DFT results

the reaction CH2CH2NH2* → CHCH2NH2* + H* on Co/Si-terminated CoSi2(110) / r2SCAN+rVV10//rev-vdW-DF2 (remark: not checked against measurements) / reaction energy (each species adsorbed separately): 0.05 eV
ZrSiO4 (space group I41/amd), Y on Zr's site, net spin 1 μB at charge 0 and 0 μB at charge -1 / HSE06 (remark: depends on the cell's size; such values missed their lab check) / relaxation energy (charge 0, from the geometry of charge -1): 0.48 eV / Huang Rhys factor (charge 0, from the geometry of charge -1): 9.3 / effective phonon energy (charge 0, along the 0/-1 configuration coordinate): 30 meV / relaxation energy (charge -1, from the geometry of charge 0): 1.65 eV / Huang Rhys factor (charge -1, from the geometry of charge 0): 39 / effective phonon energy (charge -1, along the 0/-1 configuration coordinate): 38 meV